Calculations on substitutional selenium on the oxygen site (Se_O) in α-gallium sesquioxide (R-3c) with DD-RSH-CAM yield a distance from the Se atom to its nearest neighbour, O (charge +6) of 1.67 Å, a displacement of the Se atom from the lattice site (charge +6) of 1.26 Å, a distance from the Se atom to its nearest neighbour, O (charge +5) of 1.68 Å, a displacement of the Se atom from the lattice site (charge +5) of 1.39 Å, a distance from the Se atom to its nearest neighbour, O (charge +4) of 1.73 Å and a displacement of the Se atom from the lattice site (charge +4) of 1.38 Å.